Computed values

PBEsol run on MoNiPb2O6 [Fm-3m] finished: largest local spin magnetic moment μ_spin = 1.585 μB
PBE run on Ni4Mn4P7 [I4/mmm] finished: largest local spin magnetic moment μ_spin = 2.320 μB